First-principles data

| formula | space group | system | method | remark | result |
|---|---|---|---|---|---|
| TlSbF4 | C2 | - | WC | doubtful: it relaxed to a cell whose proportions differ from the given one's by over 8% | E_f -2.15 eV/atom |
| Rb2CaMgAs2 | P-4m2 | - | PET-OMat-S (machine-learned potential) | - | lowest zone-centre optic mode frequency (negative when imaginary) 58.65 cm⁻¹; mean phonon thermal conductivity κ_ph at a temperature of 300 K 1.157 W/m·K; in-plane (⊥ c) lattice thermal conductivity at 300 K 1.370 W/m·K; κ_L,c(300 K) 0.733 W/m·K; average lattice thermal conductivity of the isotopically pure crystal at 300 K 1.166 W/m·K |
| Ni2CrIn3O6 | C2/m | - | r2SCAN+rVV10 | - | V/N 12.2 Å^3/atom |
| Ga4In2PAs5 | Pmm2 | -3.6% strain along the [001] axis, no transverse cell relaxation | TM | - | calculated lowest direct bandgap 0.708 eV |
| AgAlGeSe4 | I-4 | - | r²SCAN | - | effective mass of electrons 0.22 m₀ |
| MgCaSe2 | P4/mmm | - | PET-OMAD-S (machine-learned potential) | - | ΔH_mix relative to MgSe (Fm-3m) and CaSe (Fm-3m) 53.03 meV atom⁻¹ |
| ordered Cd0.25Zn0.75O | R3m | - | TPSS | doubtful: it includes the strain energy of another functional's geometry | E_f -1.28 eV/atom |
| WC-type RuB | - | +2.4% equibiaxial strain in (11-20) | rev-vdW-DF2 | - | lowest zone-centre optic mode frequency (negative when imaginary) 483.3 cm⁻¹ |
| FeRb2Br4 | I4/mmm | - | r²SCAN | not the ground state | V/N 33.8 Å^3/atom |
| ordered In0.25Ga0.25Al0.5Sb | P-4m2 | - | r²SCAN | - | lowest zone-centre optic mode frequency (negative when imaginary) 44.61 cm⁻¹; mean phonon thermal conductivity κ_ph at a temperature of 300 K 19.76 W/m·K; in-plane (⊥ c) lattice thermal conductivity at 300 K 21.72 W/m·K; average lattice thermal conductivity of the isotopically pure crystal at 300 K 20.00 W/m·K |
| AlRh5 | P4/mmm | - | GGA-PBEsol | - | V/N 13.4 Å^3/atom |
| HgCaO2 | P63/mmc | - | HSE06 | - | V/N 17.5 Å^3/atom |